{"compound": "Co2ZnAl3", "space_group": "P4/mmm", "system": "(110) surface, 4.0 Å film", "method": "r²SCAN+rVV10", "largest local magnetic moment (spin contribution) [μB]": 1.322}
{"compound": "Cu3Au-type CrPt₃", "system": "Ge-on-Cr substitution, 1 of 8 replaced", "method": "HSE", "largest local magnetic moment (spin contribution) [μB]": 3.456}
{"compound": "Co1 F6 Rb2", "space_group": "Fm3̄m, no. 225", "method": "TASK", "largest local magnetic moment (spin contribution) [μB]": 3.538}
{"compound": "Cu1 F8 Mg2", "space_group": "C2/m, no. 12", "method": "r²SCAN0", "largest local magnetic moment (spin contribution) [μB]": 0.880, "median energy of optical transitions [eV]": 3.827}
{"compound": "Cd1 Co2 F6", "space_group": "P3̄1m, no. 162", "method": "HSEsol", "largest local magnetic moment (spin contribution) [μB]": 2.733}
{"compound": "Cu1 F6 Na1 Rb2", "space_group": "Fm3̄m, no. 225", "method": "GGA-PBEsol", "largest local magnetic moment (spin contribution) [μB]": 1.091}
{"compound": "Al2 Ca1 O4", "space_group": "P2₁/m, no. 11", "system": "Nb-on-Al substitution (site 2 of 2), 1 of 8 replaced", "method": "HSE", "remark": "doubtful: differences from other cells or methods may come from unequal k-meshes, smearings or other settings", "largest local magnetic moment (spin contribution) [μB]": 1.000}
{"compound": "Cs2TlVF6", "system": "(110) film, about 13 Å thick, with H for the outermost F", "method": "HSE", "remark": "doubtful: the result may have an error that comes from the set-up or the analysis", "largest local magnetic moment (spin contribution) [μB]": 1.662}
{"compound": "TaMn4Al3", "space_group": "P4/mmm", "system": "(110) surface, 6.3 Å film", "method": "HISS", "largest local magnetic moment (spin contribution) [μB]": 4.213}
{"compound": "Ir1 Li2 Na2 O4", "space_group": "C2/m, no. 12", "system": "(001) surface, 18.0 Å thick layer", "method": "GGA-PBEsol", "largest local magnetic moment (spin contribution) [μB]": 0.522}
{"compound": "RbFeGaF6", "space_group": "P312", "method": "MGGAC", "largest local magnetic moment (spin contribution) [μB]": 3.750}
{"compound": "Br6 Cu2 Mo1", "system": "sheet", "method": "GGA-PBEsol", "largest local magnetic moment (spin contribution) [μB]": 1.648}